First-principles data

The (11-20) face of MoN [P6₃/mmc, hexagonal] (7.1-Å-thick slab) was studied in LDA (remark: doubtful: it includes the strain energy of another functional's geometry), where its surface energy σ equals 3.00 J/m². Within GGA-PBEsol, the (11-20) face of WZ InP (8.4-Å-thick slab) is found to have a valence band maximum below the vacuum level of 5.40 eV. Measurements on InP (phase not stated) find an ionisation energy of 5.69 eV (photothreshold). A neutral S vacancy (site 3 of 3) in Nb2W2S3Se5 [P3m1] (36-atom cell, from the pure elements) was studied in PET-MAD-S 1.6 (machine-learned potential) (remark: doubtful: it includes the strain energy of another functional's geometry), where its ΔE_f equals 2.99 eV. CsSnBr3 [R-3m] was studied in rSCAN, where its computed bandgap equals 0.82 eV.